First-principles data

Formula; Symmetry; Case; Theory; Result
ScTi7Ni4; Cm; far pair; DFT-PBEsol; "density of states N(E) averaged over approximately EF ± 0.4 eV 1.370 states/eV per atom; defect–defect interaction energy (negative if attractive) -0.455 eV"
CaHgO2; P63/mmc, hexagonal; (11-20) facet, 8.9 Å film; r2SCAN+D3(BJ)-ATM; valence band maximum below the vacuum level 4.81 eV
CuIn5; I4/mcm; Au substituting for Cu, 1 in 4; PBEsol+D3(BJ); density of states N(E) averaged over approximately EF ± 0.4 eV 0.386 states/eV per atom
CaP4; P21/c; (010) surface, 5.2 Å film; hybrid DFT (HSE06); "average nearest-neighbor distance 2.242 Å; geometric slab thickness excluding atomic radii 3.941 Å; shortest interatomic distance 2.019 Å"
Mg5Zn4; I4/mmm; Cd substituting for Zn, 1 in 12; DFT (LDA); density of states N(E) averaged over approximately EF ± 0.4 eV 0.356 states/eV per atom
TiPdGe; P31m, trigonal; Nb_Ti, 1 in 9; DFT (r2SCAN); "unit-cell parameter a 6.583 Å; lattice parameter c 3.739 Å; average nearest-neighbor distance at the 11-coordinate dopant site 2.874 Å; per-atom volume change ΔV/V0 0.205 %"
La2Pd6B; R-3m; (0001) surface, 15.4 Å film; r2SCAN+SOC; density of states N(E) averaged over approximately EF ± 0.2 eV 0.285 states/eV per atom
BeAs2; P21/c, monoclinic; neutral V_As (site 3 of 4), 48-atom cell; DFT (r2SCAN); "average nearest-neighbor outward relaxation at the defect site 0.055 Å; greatest distance moved by any host atom 0.342 Å"